With GGA-PBEsol, we obtain for HfO2 in the tetragonal P42/nmc structure with Ag replacing 6.25% of the cations, charge-balanced by vacancies on 4.69% of the O sites (stress-free, one quasi-random Hf30Ag2O61 cell) (remark: the same calculation in r2SCAN+rVV10 missed its lab check; the tetragonal cell is distorted, and is tetragonal only on average) an energy relative to the polar Pca21 phase of -14.8 meV per formula unit.
Calculations on tetragonal (P42/nmc) Hf0.5Zr0.5O2 with Mg on 3.12% of the cation sites and Ta on 6.25% of the cation sites (stress-free, one quasi-random Zr15Hf14Ta2MgO64 cell) with r²SCAN (remark: the same calculation in r2SCAN+rVV10 missed its lab check; the tetragonal cell is distorted, and is tetragonal only on average) yield an energy relative to the polar Pca21 phase of 46.9 meV per formula unit.
With GGA-PBEsol, we obtain for the tetragonal polymorph of Hf0.5Zr0.5O2 (P42/nmc) with 3.12% of its cation sites taken by La and 3.12% by P (stress-free, one quasi-random Hf15Zr15LaPO64 cell) (remark: the same calculation in r2SCAN+rVV10 missed its lab check) an energy relative to the polar Pca21 phase of -24.8 meV per formula unit.
Calculations on the nonpolar orthorhombic Pbcn polymorph of Hf0.75Zr0.25O2 at an Ti cation fraction of 3.12% (stress-free, one quasi-random Hf23Zr8TiO64 cell) with HSE06 on r²SCAN+rVV10 geometries (remark: not checked against measurements) yield an energy relative to the polar Pca21 phase of -2.9 meV per formula unit.
With LDA, we obtain for cation-anion co-doped ZrO2 (V on 6.25% of metal sites, N on 3.12% of anion sites) in the antipolar orthorhombic Pbca phase (stress-free, one quasi-random Zr30V2O62N2 cell) (remark: not checked against measurements) an energy relative to the polar Pca21 phase of -6.3 meV per formula unit.
Calculations on (Ba, Ta) co-doped monoclinic ZrO2 (P21/c) with 6.25% Ba and 12.5% Ta on the cation sites (stress-free, one quasi-random Zr26Ta4Ba2O64 cell) with GGA-PBEsol (remark: not checked against measurements) yield an energy relative to the polar Pca21 phase of -55.0 meV per formula unit.
Calculations on monoclinic (P21/c) HfO2 with Ba on 3.12% of the cation sites and Ta on 6.25% of the cation sites (stress-free, one quasi-random Hf29Ta2BaO64 cell) with r²SCAN+rVV10 (remark: not checked against measurements) yield an energy relative to the polar Pca21 phase of -35.8 meV per formula unit.
With LDA, we obtain for tetragonal (P42/nmc) Hf0.75Zr0.25O2 with Gd on 12.5% of the cation sites and compensating vacancies on 3.12% of the O sites (stress-free, one quasi-random Hf21Zr7Gd4O62 cell) (remark: the same calculation in r2SCAN+rVV10 missed its lab check; nearer to cubic than to tetragonal) an energy relative to the polar Pca21 phase of -23.4 meV per formula unit.
Calculations on antipolar orthorhombic (Pbca) Hf0.5Zr0.5O2 co-doped with 9.38 cat.% Sc and 9.38 cat.% P (stress-free, one quasi-random Hf13Zr13Sc3P3O64 cell) with r²SCAN (remark: not checked against measurements) yield an energy relative to the polar Pca21 phase of 54.9 meV per formula unit.
Calculations on (Sr, Ta) co-doped monoclinic HfO2 (P21/c) with 3.12% Sr and 6.25% Ta on the cation sites (stress-free, one quasi-random Hf29Ta2SrO64 cell) with r²SCAN+rVV10 (remark: not checked against measurements) yield an energy relative to the polar Pca21 phase of -38.1 meV per formula unit.
With r²SCAN+rVV10, we obtain for monoclinic (P21/c) HfO2 with Al on 6.25% of the cation sites and V on 6.25% of the cation sites (stress-free, one quasi-random Hf28Al2V2O64 cell) (remark: not checked against measurements) an energy relative to the polar Pca21 phase of -37.5 meV per formula unit.
Calculations on the tetragonal polymorph of HfO2 (P42/nmc) with 6.25% of its cation sites taken by Si and 6.25% by Ce (stress-free, one quasi-random Hf28Si2Ce2O64 cell) with LDA (remark: the same calculation in r2SCAN+rVV10 missed its lab check; the tetragonal cell is distorted, and is tetragonal only on average) yield an energy relative to the polar Pca21 phase of -56.2 meV per formula unit.
With r²SCAN+rVV10, we obtain for antipolar orthorhombic (Pbca) HfO2 co-doped with 3.12 cat.% Sr and 3.12 cat.% Mo (stress-free, one quasi-random Hf30SrMoO64 cell) (remark: not checked against measurements) an energy relative to the polar Pca21 phase of -21.1 meV per formula unit.
With r²SCAN, we obtain for antipolar orthorhombic (Pbca) ZrO2 with Se on 6.25% of the anion sites (stress-free, Zr32O60Se4 cell) (remark: not checked against measurements) an energy relative to the polar Pca21 phase of 3.2 meV per formula unit.
With r²SCAN, we obtain for (Al, P) co-doped monoclinic Hf0.5Zr0.5O2 (P21/c) with 3.12% Al and 3.12% P on the cation sites (stress-free, one quasi-random Hf15Zr15AlPO64 cell) (remark: not checked against measurements) an energy relative to the polar Pca21 phase of -61.8 meV per formula unit.
Calculations on (Mg, Nb) co-doped monoclinic ZrO2 (P21/c) with 3.12% Mg and 6.25% Nb on the cation sites (stress-free, one quasi-random Zr29Nb2MgO64 cell) with GGA-PBEsol (remark: not checked against measurements) yield an energy relative to the polar Pca21 phase of -50.7 meV per formula unit.